At the DFT-r2SCAN level, Sn2O(CN2) (Pccn) shows a rms displacement along one axis at 298 K (Sn) of 0.120 Å, a rms displacement along one axis at 298 K (C) of 0.116 Å, a rms displacement along one axis at 298 K (O) of 0.119 Å and a rms displacement along one axis at 298 K (N) of 0.136 Å.
According to DFT-r2SCAN, GaTaO4 (gallium orthotantalate) (#30) has a rms displacement along one axis at 298 K (Ga) of 0.066 Å, a rms displacement along one axis at 298 K (Ta) of 0.056 Å and a rms displacement along one axis at 298 K (O) of 0.071 Å.
According to DFT-r2SCAN, In2AlP3 (I-4m2) has a rms displacement along one axis at 298 K (In) of 0.095 Å, a rms displacement along one axis at 298 K (Al) of 0.089 Å and a rms displacement along one axis at 298 K (P) of 0.088 Å.
According to DFT-r2SCAN, Zr2Ag (I4/mmm) has a rms displacement along one axis at 298 K (Zr) of 0.081 Å and a rms displacement along one axis at 298 K (Ag) of 0.112 Å.
According to DFT-r2SCAN, double perovskite NbScCa2O6 has a rms displacement along one axis at 298 K (Ca) of 0.084 Å, a rms displacement along one axis at 298 K (Sc) of 0.063 Å, a rms displacement along one axis at 298 K (Nb) of 0.057 Å and a rms displacement along one axis at 298 K (O) of 0.082 Å.
According to DFT-r2SCAN, CsAlBP2O9H (#14) has a rms displacement along one axis at 298 K (Cs) of 0.119 Å, a rms displacement along one axis at 298 K (Al) of 0.071 Å, a rms displacement along one axis at 298 K (H) of 0.177 Å, a rms displacement along one axis at 298 K (B) of 0.076 Å, a rms displacement along one axis at 298 K (P) of 0.067 Å and a rms displacement along one axis at 298 K (O) of 0.091 Å.
At the r²SCAN+rVV10 level, Bi2GeTe4 (#166) shows a rms displacement along one axis at 298 K (Bi) of 0.120 Å, a rms displacement along one axis at 298 K (Ge) of 0.144 Å and a rms displacement along one axis at 298 K (Te) of 0.104 Å.
According to DFT-r2SCAN, GaLi3SiO5 (#33) has a rms displacement along one axis at 298 K (Li) of 0.103 Å, a rms displacement along one axis at 298 K (Ga) of 0.070 Å, a rms displacement along one axis at 298 K (Si) of 0.067 Å and a rms displacement along one axis at 298 K (O) of 0.082 Å.
At the DFT-r2SCAN level, laurionite-type lead iodide hydroxide shows a rms displacement along one axis at 298 K (Pb) of 0.158 Å, a rms displacement along one axis at 298 K (O) of 0.139 Å, a rms displacement along one axis at 298 K (H) of 0.219 Å and a rms displacement along one axis at 298 K (I) of 0.146 Å.
At the DFT-r2SCAN level, chalcopyrite magnesium silicon diphosphide shows a rms displacement along one axis at 298 K (Mg) of 0.106 Å, a rms displacement along one axis at 298 K (Si) of 0.082 Å and a rms displacement along one axis at 298 K (P) of 0.088 Å.
At the DFT-r2SCAN level, ZnCO3 (Pnma) shows a rms displacement along one axis at 298 K (Zn) of 0.088 Å, a rms displacement along one axis at 298 K (C) of 0.077 Å and a rms displacement along one axis at 298 K (O) of 0.092 Å.
At the DFT-r2SCAN level, RhSc3O6 (#148) shows a rms displacement along one axis at 298 K (Sc) of 0.064 Å, a rms displacement along one axis at 298 K (Rh) of 0.053 Å and a rms displacement along one axis at 298 K (O) of 0.072 Å.
At the DFT-r2SCAN level, In3BiSr2O8 (#160) shows a rms displacement along one axis at 298 K (Sr) of 0.089 Å, a rms displacement along one axis at 298 K (Bi) of 0.086 Å, a rms displacement along one axis at 298 K (In) of 0.081 Å and a rms displacement along one axis at 298 K (O) of 0.096 Å.
According to r²SCAN+U+rVV10, Cs2NiO2 (I4/mmm) has a rms displacement along one axis at 298 K (Cs) of 0.145 Å, a rms displacement along one axis at 298 K (Ni) of 0.136 Å and a rms displacement along one axis at 298 K (O) of 0.162 Å.
At the DFT-r2SCAN level, Sm3MnGaS7 (P63) shows a rms displacement along one axis at 298 K (Sm) of 0.091 Å, a rms displacement along one axis at 298 K (Mn) of 0.100 Å, a rms displacement along one axis at 298 K (Ga) of 0.089 Å and a rms displacement along one axis at 298 K (S) of 0.090 Å.
According to r²SCAN+rVV10, InLaBa3Se6 (#167) has a rms displacement along one axis at 298 K (Ba) of 0.106 Å, a rms displacement along one axis at 298 K (La) of 0.096 Å, a rms displacement along one axis at 298 K (In) of 0.097 Å and a rms displacement along one axis at 298 K (Se) of 0.104 Å.
At the r²SCAN+U level, NiPtF6 (P-31c) shows a rms displacement along one axis at 298 K (Ni) of 0.079 Å, a rms displacement along one axis at 298 K (Pt) of 0.069 Å and a rms displacement along one axis at 298 K (F) of 0.101 Å.
At the DFT-r2SCAN level, B2 iron rhodium shows a rms displacement along one axis at 298 K (Fe) of 0.069 Å and a rms displacement along one axis at 298 K (Rh) of 0.067 Å.
According to DFT-r2SCAN, B20 cobalt monogermanide (#198) has a rms displacement along one axis at 298 K (Co) of 0.071 Å and a rms displacement along one axis at 298 K (Ge) of 0.069 Å.
At the r²SCAN+U level, CoSiO3 (cobalt(II) metasilicate) (#61) shows a rms displacement along one axis at 298 K (Co) of 0.076 Å, a rms displacement along one axis at 298 K (Si) of 0.063 Å and a rms displacement along one axis at 298 K (O) of 0.080 Å.
According to DFT-r2SCAN, Lu2BaS4 (#62) has a rms displacement along one axis at 298 K (Ba) of 0.091 Å, a rms displacement along one axis at 298 K (Lu) of 0.082 Å and a rms displacement along one axis at 298 K (S) of 0.087 Å.
At the r²SCAN+rVV10 level, Ba5Te4Se (#71) shows a rms displacement along one axis at 298 K (Ba) of 0.112 Å, a rms displacement along one axis at 298 K (Te) of 0.111 Å and a rms displacement along one axis at 298 K (Se) of 0.118 Å.
At the r²SCAN+U level, Ni3VO8As (#12) shows a rms displacement along one axis at 298 K (Ni) of 0.067 Å, a rms displacement along one axis at 298 K (V) of 0.060 Å, a rms displacement along one axis at 298 K (As) of 0.058 Å and a rms displacement along one axis at 298 K (O) of 0.076 Å.
At the DFT-r2SCAN level, B2 RuTi (#221) shows a rms displacement along one axis at 298 K (Ti) of 0.061 Å and a rms displacement along one axis at 298 K (Ru) of 0.053 Å.
At the r²SCAN+U level, VKOF3 (#62) shows a rms displacement along one axis at 298 K (K) of 0.129 Å, a rms displacement along one axis at 298 K (V) of 0.093 Å, a rms displacement along one axis at 298 K (O) of 0.145 Å and a rms displacement along one axis at 298 K (F) of 0.123 Å.
At the r²SCAN+U level, GaMoO4 (I41md) shows a rms displacement along one axis at 298 K (Ga) of 0.062 Å, a rms displacement along one axis at 298 K (Mo) of 0.054 Å and a rms displacement along one axis at 298 K (O) of 0.070 Å.
At the DFT-r2SCAN level, Al3Co3Si (#166) shows a rms displacement along one axis at 298 K (Co) of 0.063 Å, a rms displacement along one axis at 298 K (Al) of 0.073 Å and a rms displacement along one axis at 298 K (Si) of 0.076 Å.
According to r²SCAN+rVV10, Ba4ZrAs4 (P42/nmc) has a rms displacement along one axis at 298 K (Ba) of 0.125 Å, a rms displacement along one axis at 298 K (Zr) of 0.097 Å and a rms displacement along one axis at 298 K (As) of 0.122 Å.
According to DFT-r2SCAN, MoSi2-type ZnTi2 has a rms displacement along one axis at 298 K (Ti) of 0.081 Å and a rms displacement along one axis at 298 K (Zn) of 0.097 Å.
At the DFT-r2SCAN level, AgSrF4 (#12) shows a rms displacement along one axis at 298 K (Ag) of 0.110 Å, a rms displacement along one axis at 298 K (Sr) of 0.093 Å and a rms displacement along one axis at 298 K (F) of 0.124 Å.
At the DFT-r2SCAN level, Sr2PtN2 (I4/mmm) shows a rms displacement along one axis at 298 K (Sr) of 0.085 Å, a rms displacement along one axis at 298 K (Pt) of 0.080 Å and a rms displacement along one axis at 298 K (N) of 0.094 Å.
According to r²SCAN+rVV10, Te2Se (#160) has a rms displacement along one axis at 298 K (Te) of 0.128 Å and a rms displacement along one axis at 298 K (Se) of 0.131 Å.